DFT results

According to r2SCAN with HSE06 band edges, an O vacancy defect (Vac_O) in Nb3LiO8 in Cmcm (4c position, (x, y, z) = (0, 0.92, 0.25), growth chemical potentials minimizing the defect's E_form) (remark: further charges may be stable) has a formation energy in the +2 charge state with the Fermi level at the valence band maximum of -4.68 eV, a formation energy in the +1 charge state with the Fermi level at the valence band maximum of -0.98 eV and a formation energy in the 0 charge state with the Fermi level at the valence band maximum of 2.97 eV.
According to r2SCAN with HSE06 band edges, a N dopant on an O site (N_O) in GaInBa2O5 in Imma (4c position, (x, y, z) = (0.25, 0.25, 0.25), growth chemical potentials minimizing the defect's E_form) has a formation energy in the 0 charge state with the Fermi level at the valence band maximum of 2.59 eV and a formation energy in the -1 charge state with the Fermi level at the valence band maximum of 3.94 eV.